Calculations on a single In adatom on Si(100)-(2×1), with one OH and one H on each dimer, and every OH on the same side of the row with transition-state theory on r2SCAN+rVV10 (remark: this method missed its lab check on barriers; the search for paths was incomplete; may depend on the cell and k-mesh) yield a hop frequency per pathway in the easiest direction at 25 °C of 160 s⁻¹, a hop frequency per pathway in the easiest direction at 100 °C of 16000 s⁻¹, a hop frequency per pathway in the easiest direction at 250 °C of 3e+06 s⁻¹ and a hop frequency per pathway in the easiest direction at 400 °C of 5.6e+07 s⁻¹. Calculations on Sn at the (10-13)[1-210] symmetric tilt grain boundary of hcp Ru (most favorable segregation site, 1 solute per 0.67 nm²) with r2SCAN yield a distance between the tin solute and its closest ruthenium neighbor of 2.78 Å, a Bader partial charge of the Sn impurity atom of 0.58 e and a Voronoi cell volume of the Sn solute of 15.8 Å3. With r2SCAN on r2SCAN+rVV10 geometries, we obtain for intact adsorbed N2O on bare monoclinic ZrO2(-111) (coverage 0.75 per nm²) an adsorbate-induced vacuum level shift relative to the adsorbate-free surface of -0.21 eV. With PBEsol ΔSCF on r2SCAN+rVV10 geometries, we obtain for a surface Al atom (bonded to 3 N, and to N of the adsorbate; level with the adsorbate-free surface's top heavy atom) beside reacted SiH3(NiPr2) (split into C6H16NSi (on Al and N) and H (on Al)) on pristine AlN(10-10) (1.08 nm⁻² coverage) (remark: its lab check passed, but had no case like this; other products may be lower) an Al 2p3/2 core-level shift with respect to the substrate line of 0.34 eV. Calculations on a surface O atom (bonded to H and 3 Mg, and to Ga of the adsorbate; donating 2 H bonds to O; 0.3 Å above the adsorbate-free surface's top heavy atom) beside intact adsorbed GaMe3 on MgO with a hydroxylated (111) face carrying bridging OH at an areal density of 13.1 nm⁻² (1.09 nm⁻² coverage) with r2SCAN+rVV10 yield an O–H bond length of 0.98 Å, a shortest O–Mg bond of 2.18 Å, a distance from O to its farthest bonded Mg neighbor of 2.26 Å, an O–Ga bond length to the adsorbate of 2.06 Å and a shortest H···acceptor distance for H-bonds donated to O of 2.05 Å. Calculations on migration of the argon interstitial in TiC (Fm-3m, #225) (in its stable configuration Ar displaces C and occupies its site, at the highest-energy transition state for 3D diffusion, Ar coordinated by 3 Ti and 4 C, host C off its regular sites) with r2SCAN yield a shortest argon-titanium distance of 2.09 Å, a shortest argon-carbon distance of 2.55 Å, a distance from Ar to the nearest ideal C lattice site (vacant) of 1.35 Å and a site-to-site distance d for the Ar jump of 2.57 Å. With r2SCAN, we obtain for SiGe (F-43m) with Mg on 3.12% of the Ge sites (7.3×10²⁰ cm⁻³) (ordered alloy, periodic array of neutral dopants, at the undoped r2SCAN lattice, site symmetry -43m) (remark: not checked against measurements) a ⟨dNN⟩ around Mg of 2.530 Å, a distance of Mg from the ideal lattice position of 0.00 Å, a M_tot per dopant of 0.80 μ_B and an average bond length of the replaced host atom before doping of 2.402 Å. Calculations on the ligand redistribution MoO2I2(g) + SiCl4(g) → MoO2ClI(g) + SiCl3I(g) with transition-state theory with Eckart tunneling on r2SCAN-D4//ωB97X-D3(BJ) (remark: not checked against measurements) yield a log10(k∞/cm³ molecule⁻¹ s⁻¹) at 100 °C of -34.2, a log10(k∞/cm³ molecule⁻¹ s⁻¹) at 200 °C of -30.2, a log10(k∞/cm³ molecule⁻¹ s⁻¹) at 300 °C of -27.5 and a log10(k∞/cm³ molecule⁻¹ s⁻¹) at 400 °C of -25.6. With PBEsol, we obtain for polar orthorhombic (Pca21) Hf0.5Zr0.5O2 with Mg on 6.25% of the cation sites and compensating vacancies on 3.12% of the O sites ((111) film at 0% biaxial strain, one quasi-random Hf15Zr15Mg2O62 cell, lowest unconstrained path found for polarization reversal in 32 formula units) (remark: not checked against measurements) a switching barrier Eb of 24.3 meV per formula unit. With r2SCAN+rVV10//rev-vdW-DF2, we obtain for the splitting of adsorbed CH2 into adsorbed CH and one hydrogen adatom on the silicon-terminated (210) face of HfSi (axis lengths b < c < a) (remark: not checked against measurements) a ΔrE for separately adsorbed species of 0.28 eV. With r2SCAN+rVV10, we obtain for the rock-salt phase of AlN containing 12.5 at.% Mg (cation basis) with a compensating N-site vacancy fraction of 4.17% (cell and ions relaxed to zero stress, single Al42Mg6N46 SQS cell) (remark: not checked against measurements) a unit-cell edge length a of 4.081 Å. Calculations on H at an interstitial site in amorphous In-Mg-Zn oxide (In:Mg:Zn = 3:1:2 at. ratio) (site mean) with HSE06 + transition-state theory with r2SCAN prefactors (remark: a learned potential made the glass; not checked against measurements) yield a common logarithm of the proton jump frequency in s⁻¹ from one O to another over the lowest barrier, charge state +1, at 100 °C of 6.4, a common logarithm of the proton jump frequency in s⁻¹ from one O to another over the lowest barrier, charge state +1, at 250 °C of 8.2 and a common logarithm of the proton jump frequency in s⁻¹ from one O to another over the lowest barrier, charge state +1, at 400 °C of 9.1. Calculations on an O atom (bonded to 2 Ga and 1 Zn at 1.87 to 2.00 Å) in amorphous In-Ga-Zn-O (In:Ga:Zn = 2:3:1) (melt-quench model no. 8, without defects) with r2SCAN with semicore states (remark: such values missed their lab check; a learned potential made the glass) yield a ¹⁷O NMR quadrupolar coupling parameter C_Q of 5.96 MHz. Calculations on oxygen interstitial near the heterointerface of an amorphous HfO2 film on amorphous InGaZnO4 (in a-HfO2, 3.8 Å from interface 1, bonded to 3 Hf when q = +2 and to 1 Ga + 2 Hf + 1 In when q = -2) with r2SCAN (remark: one site in one model; a metastable level in HSE06; the defect moves or rebonds away from this site; its depth differs with its charge; the same calculation in HSE06 missed its lab check) yield a (-1/-2) charge transition level above the a-InGaZnO4 VBM of 0.35 eV. With HSE06, we obtain for interstitial Ru in alpha-Al2O3 (R-3c) (charge 0, spin 1, about S6 symmetry, nucleus: O with 4 Al at 1.86 to 1.98 Å, 4.68 Å from the atom with the most spin, mean of 6 alike) (remark: the ground state is unsure) an isotropic hyperfine interaction with the oxygen-17 nucleus of -1.62 MHz, an electron–nuclear dipolar coupling constant T for ¹⁷O (A∥ = A_iso + 2T) of -0.23 MHz, a ¹⁷O quadrupolar coupling constant CQ of 2.33 MHz, an EFG asymmetry parameter η of 0.62, a spin density integrated over the atom's Voronoi cell of 0.002 electrons and a Np↑ − Np↓ in the atom's PAW sphere of 0.001 electrons. With RPBE//rev-vdW-DF2, we obtain for the reaction Ir(EtCp)(CO)2* → Ir(EtCp)(CO)* + CO* on Ir(111) precovered with 5.6 NH per nm² (surface cell area 1.61 nm²) (remark: the layer has a lower arrangement that the search missed; the barrier may be too high, as the path starts above the reactants' lowest state; the layer rearranges into a higher form than its reference, and a lower one may exist; the search may have missed a lower arrangement of the layer; it binds differently on the clean surface) an ETS(covered) − ETS(clean), both relative to the gas phase of 2.23 eV. With r2SCAN ΔSCF on r2SCAN+rVV10 geometries, we obtain for a C atom (in C5H5; bonded to H and 2 C; C-C 1.36 to 1.45 Å; one of 2 alike) of the adsorbed product of the step MgCp2 → Mg(C5H5)* + C5H5* on clean Ge(100)-p(2×2) surface with asymmetric dimers (0.78 nm⁻² coverage) (remark: its lab check passed, but had no case like this; the product may have lower forms) a C 1s binding energy (referenced to the vacuum level of the adsorbate-free surface, calibrated to one measured line) of 288.89 eV. With optB88-vdW//rev-vdW-DF2, we obtain for the reaction SiH3CH3* → CH3* + SiH3* on Si-terminated TaSi2(10-12) precovered with 7.9 Br per nm² (1.53 nm² cell) (remark: the same calculation in rev-vdW-DF2 missed its lab check on clean surfaces' barriers; the surface itself rearranges; an adsorbed state may be short-lived; the layer has a lower arrangement that the search missed; the layer rearranges into a higher form than its reference, and a lower one may exist; may include a further rebuilding of the surface) a forward activation barrier from the adsorbed reactant of 4.09 eV and an activation energy of the reverse reaction from the separately adsorbed products of 2.31 eV. With r2SCAN, we obtain for a Ga atom (bonded to 4 O; 3.92 Å from the defect) at interstitial H (charge -1; as a hydroxyl; nearest metals Ga at 2.3 Å, Ga at 2.6 Å, Zn at 2.6 Å, Ga at 2.7 Å and In at 2.9 Å) in amorphous In-Ga-Zn-O (In:Ga:Zn = 3:2:1) (remark: such values missed their lab check; a learned potential made the glass; it may ionize in a larger cell; metals trap two of the electrons, and in HSE06 such forms are almost never as stable as charge +1) a ⁷¹Ga quadrupolar coupling constant C_Q of -20.8 MHz and an EFG asymmetry parameter η of 0.19. Calculations on the dissociation of adsorbed SiH3CH3 into adsorbed SiH2CH3 and H on the Si-terminated C54-TiSi2(111) surface precovered with 10.3 CH3/nm² (surface cell area 1.36 nm²) with r2SCAN+rVV10//rev-vdW-DF2 (remark: the same calculation in rev-vdW-DF2 missed its lab check on clean surfaces' barriers; the layer has a lower arrangement that the search missed; the barrier may be too high, as the path starts above the reactants' lowest state; the surface itself rearranges; counts from the reactant's rearranged layer; may include a further rebuilding of the surface) yield an apparent activation barrier, referenced to the gas-phase reactant of 2.06 eV. Calculations on WCl5 on bare C-type (bixbyite) In2O3(111) (adsorbed as the whole molecule, 0.56 per square nanometre) with r2SCAN+rVV10 (remark: not checked against measurements; the gap nearly closes, so it's sensitive to the cell and method; at best metastable, as a reacted form is lower in r2SCAN+rVV10) yield an E_ads (negative for stable adsorption) of -3.23 eV. Calculations on CH2CH(CH2)NC(CH2)NC(CH2)CH2 adsorbed on Ni/Si-terminated NiSi(010) (axes b < a < c) with rev-vdW-DF2 yield a shortest C–Si bond length between adsorbate and surface of 1.92 Å, a shortest C–Ni bond length between adsorbate and surface of 2.02 Å, a shortest N–Si bond length between adsorbate and surface of 1.80 Å, a length of the longest C-C bond within the adsorbed species of 1.54 Å and a longest carbon-nitrogen bond length in the adsorbate of 1.49 Å. With LAK on r2SCAN geometries, we obtain for an O atom (bonded to 4 In; 2.83 Å from the defect) at interstitial H (charge -1; as H on metal; nearest metals In at 1.9 Å, In at 2.0 Å, Ga at 2.7 Å, In at 3.2 Å and In at 3.2 Å) in a-InGaO (In:Ga = 3:1) (remark: such values missed their lab check; a learned potential made the glass; usually not the lowest form at this charge; includes a lasting rearrangement of the glass) a ¹⁷O NMR quadrupolar coupling parameter C_Q of -0.85 MHz. Calculations on a Ga atom (bonded to 5 O; to 4 O without the defect; 3.93 Å from the defect) at an O vacancy (charge +2; the missing O was bonded to 3 Ga; nearest metals Ga at 1.9 Å, Ga at 2.1 Å, Ga at 2.4 Å, Ga at 3.5 Å and Ga at 3.5 Å) in amorphous Ga2O3 with r2SCAN (remark: not checked against measurements; a learned potential made the glass; without the cell's charged background, about 0.2 eV higher per unit of positive charge; with the core hole its sign may differ) yield an initial-state contribution to the Ga 1s binding energy shift from the average over Ga atoms in the defect-free film of 0.19 eV and an initial-state Ga 1s core-level binding energy shift relative to the same atom in the defect-free structure of 0.26 eV. With HSE06, we obtain for C on N's site with added H near the interface of pseudomorphic Al0.25Ga0.75N on GaN(0001) (3.6 Å into the Al0.25Ga0.75N from interface 1, the Ga face, (0001), of GaN against Al0.25Ga0.75N) (remark: one site in one model) a total spin magnetisation in charge state 0 of 0.00 μ_B. With rev-vdW-DF2, we obtain for HI adsorbed on Mo(110) precovered with 10.7 F per nm² (1.12 nm² cell) (remark: this method missed its lab check on clean surfaces; an adsorbed state may be short-lived; the layer has a lower arrangement that the search missed) an adsorption energy (negative values indicate binding) of -0.58 eV and a ΔE_ads relative to the clean surface (positive = weaker adsorption) of 0.33 eV. With HISS, we obtain for an O vacancy in the interfacial region of orthorhombic HfO2(100) on amorphous Al2O3 (orthorhombic HfO2, 5.8 Å from interface 2, Hf CN = 3) (remark: one site in one model; a metastable level in HSE06; the same calculation in HSE06 missed its lab check) a (0/-1) charge transition level above the VBM of orthorhombic HfO2 of 6.21 eV and a (-1/-2) charge transition level above the VBM of orthorhombic HfO2 of 6.13 eV. Calculations on a single Pd adatom on Ti(0001) with transition-state theory on r2SCAN+rVV10 with PBEsol's prefactor (remark: this method missed its lab check on barriers; only a scale, as the barrier is under 3 kT) yield a hop frequency per pathway in the easiest direction at 400 °C of 1.9e+11 s⁻¹. With LC-ωPBE-D3(BJ)/SMD//B3LYP-D4, we obtain for aqueous Si-Ge scission with F⁻ as the etching species (Si(GeH3)(OH)2-GeH3 cluster for SiGe) (associative pathway, 4 additional explicit waters, etchant concentration 1 mol/L) (remark: this method missed its lab check) a Gibbs energy ΔG of the post-reactive complex relative to the reactants at infinite separation (25 °C) of -59.7 kJ mol⁻¹. With r2SCAN ΔSCF on r2SCAN+rVV10 geometries, we obtain for an F atom (in C4F5; bonded to C; F-C 1.30 Å) of reacted hexafluorobutadiene (split into C5H3F5 (with CH3 from the slab, with no bond to the surface) and F (on Si)) on amorphous SiO2 with 4.1 Si-CH3 per nm² (coverage 0.69 per nm²) (remark: not checked against measurements; one small patch, and a learned potential made the glass; other products may be lower) a F 1s BE shift from gas-phase C4F6 F bonded to C with a 1.35 Å F–C bond of -0.11 eV, an initial-state part of the F 1s shift (relative to F bonded to C in gaseous C4F6, F-C 1.35 Å) of 0.78 eV and a final-state (screening) part of the F 1s shift (relative to F bonded to C in gaseous C4F6, F-C 1.35 Å) of -0.89 eV. Calculations on an O atom (bonded to 1 In and 3 Zn; 3.11 Å from the defect) at an O vacancy (charge 0; the missing O was bonded to 2 In and 2 Zn; nearest metals In at 1.8 Å, Zn at 1.8 Å, Zn at 2.5 Å, In at 2.7 Å and Zn at 3.1 Å) in amorphous In-Zn oxide (In:Zn = 1:2) with r2SCAN (remark: such values missed their lab check; a learned potential made the glass) yield a ¹⁷O NMR quadrupolar coupling parameter C_Q of -3.16 MHz and an EFG asymmetry parameter η of 0.88. Calculations on the band of the Rh-O stretch of O bonded to Mo and Rh (2 modes per cell) at the reacting site before the step MoO2Cl* → MoO2* + Cl* (earlier: MoO2Cl2 dissociates at its bond to Cl) on pristine Rh(111) slab (cell area 1.0 nm²) with PBEsol (remark: such values missed their lab check in r2SCAN+rVV10) yield an intensity-weighted band centre (harmonic) of 378 cm-1.